Calculated properties

O at the symmetric Σ9 (221)[1-10] tilt GB in Mo (bcc), interstitial, 1.12 solute atoms/nm² / PBEsol + Landauer transport (remark: the same calculation in r2SCAN missed its lab check on pure metals' clean boundaries; may not be converged) / specific resistance added to the clean boundary's 0.002 fΩ m² / specific resistance 0.849 fΩ m² / mean electron reflection probability 51.2 % / Landauer conductance per area 0.6038 ×10¹⁵ S/m²
Mo at the Σ7 (0001) twist grain boundary in hcp Ru, substituting for Ru, 0.75 solute atoms per nm² / LAK + Landauer transport (remark: the same calculation in r2SCAN missed its lab check on pure metals' clean boundaries; may not be converged) / specific resistance added to the clean boundary's 0.010 fΩ m² / specific resistance 0.643 fΩ m² / mean electron reflection probability 52.1 % / Landauer conductance per area 0.8106 ×10¹⁵ S/m²
C at the asymmetric 35.4° grain boundary (1 -4 1)/(-11 -4 5) (Σ27) in fcc Cu, most stable arrangement found, 2.46 solute atoms per nm² / r²SCAN + Landauer transport (remark: this method missed its lab check on pure metals' clean boundaries; the solute changed the boundary's structure) / specific resistance added to the clean boundary's 0.182 fΩ m² / specific resistance 0.349 fΩ m² / mean electron reflection probability 28.3 % / Landauer conductance per area 0.8107 ×10¹⁵ S/m²